{"compound": "HgSc₂Se₂Te₂", "space_group": "C2", "system": "(001) plane strained biaxially by +3%", "method": "r²SCAN+D3(BJ)", "mean electronic relative permittivity": 6.971, "long-wavelength refractive index (mean over directions)": 2.640}